At the HSE level, the (10-10) surface of Al5Si (P-62m) (8.4 Å film) shows a work function of 4.2 eV. At the GGA-PBEsol level, the Ag₄Sn(101) surface (#87) (3.5 Å thick) shows a work function of 4.4 eV. At the GGA-PBEsol level, the TaV₅C₆(010) surface (#12) (13.3 Å thick) shows a work function of 4.5 eV. At the PBEsol+SOC level, the (001) surface of NiFe (I41/amd) (12.4 Å film) shows a work function of 4.7 eV. According to GGA-PBEsol, the (110) surface of TiFe2Si (Fm-3m) (9.9 Å film) has a work function of 4.5 eV. At the r²SCAN level, the Fe₃Co₂Pt₄(100) surface (#12) (7.9 Å thick) shows a work function of 4.4 eV. According to HSE, the PtPd₂Au(112̄0) surface (#12) (5.6 Å thick) has a work function of 5.3 eV. According to GGA-PBEsol, a film, in (001) orientation, of LaIr₄Ge₆ (≈9-Å-thick layer with the outermost Ge substituted by Pb, indices in the ordered crystal's lattice basis) has a work function of 4.1 eV. According to GGA-PBEsol, the SrMgPt₂Zn(100) surface (#119) (8.3 Å thick) has a work function of 3.5 eV. At the GAM level, the Zr₃CoSi₂(001) surface (#62) (10.3 Å thick) shows a work function of 3.8 eV. At the r2SCAN+rVV10 level, the Ru₃Ir₂Co(101̄0) surface (#164) (6.9 Å thick) shows a work function of 4.9 eV. According to HISS, the (10-11) surface of Ti4Ir2Co (R-3m) (10.9 Å film) (remark: doubtful) has a work function of 3.4 eV.